Computed values

## Ga₅N₂As₂Sb [R3m, #160]
MACE-MPA-0 (machine-learned potential) results
minimum optical phonon frequency ω_min at the Γ point (imaginary modes negative): 30.58 cm-1